When ordered AlP0.5As0.5 (space group C2) is calculated with DFT (PBE), the cell parameter a is 5.618 Å, the b-axis lattice constant is 5.613 Å, the c-axis lattice parameter is 5.620 Å, the ρ is 2.996 g cm⁻³, the average nearest-neighbor distance is 2.418 Å and the mean bond length at the As site for 4-fold coordination is 2.462 Å. When Al4CuO8Zn (space group F-43m) is calculated with SevenNet-0 (machine-learned potential), the volume is 9.8 Å3/atom. When a sheet of HfTe2 (space group P-3m1) (4 layers) is calculated with r2SCAN meta-GGA, the electron work function is 4.85 eV. When IPZn2 (space group P3m1) is calculated with DFT (PBEsol), the C13 is 7.88 GPa, the C33 is 37.03 GPa and the C44 is 5.22 GPa. We ran r2SCAN meta-GGA on Cu (space group Fm-3m) and found that its mean density of states in a window of roughly ±0.4 eV centred on EF is 0.306 states/eV per atom, its arithmetic mean of the Voigt and Reuss shear moduli is 57.86 GPa, its E_Hill is 155.2 GPa, its C11 is 201.7 GPa, its C12 is 143.7 GPa and its C44 is 91.58 GPa. Experimentally, Cu (Fm-3m) has a shear modulus of 46 GPa (99.90% pure), a Young's modulus of 130 GPa (fcc), a C11 of 168 GPa (fcc, single crystal, 298 K), a C12 of 121.4 GPa (fcc) and a C44 of 75.7 GPa (single crystal, 298 K). We ran HSE06 hybrid DFT on the (010) surface of Ag4GeCS6 (space group Cm) (17.7 Å film) and found that its CBM depth below vacuum is 4.52 eV. We ran WC on the (100) surface of Ga2InN3 (space group Cmc21) (slab thickness = 14.9 Å) and found that its E_vac − E_VBM is 6.04 eV. We ran DFT (PBE) on a Zn atom occupying a Cd lattice site in ordered CdSnAs0.5P1.5 (space group C2) (1 in every 8 substituted) and found that its substitution energy is -0.20 eV. We ran vdW-DF on the (10-10) surface of AlN3Sc2 (space group P-3m1) (slab thickness = 8.0 Å) (remark: doubtful: it includes the strain energy of another functional's geometry) and found that its surface energy γ is 3.15 J/m^2. We ran HSE06 hybrid DFT on the (10-10) surface of In6N5P (space group P31m) (slab thickness = 16.4 Å) and found that its E_vac − E_VBM is 5.43 eV. We ran DFT (PBEsol) on AgBr5ClInRb2 (space group I4mm) and found that its volume is 31.2 Å3/atom. We ran DFT-LDA on the (11-20) surface of AlGaInP3 (space group P3m1) (slab thickness = 4.0 Å) and found that its CBM depth below vacuum is 4.00 eV.